Computed values

Crystal & Symmetry & Case & Method & E$_f$ [eV] \\
\hline
TiAgAl$_2$ & I-4m2, No. 119 & neutral missing aluminum atom ($\mathrm{v_{Al}}$) (site 2 of 2), 36-atom simulation cell, with respect to the elemental phases & r²SCAN & 1.79 \\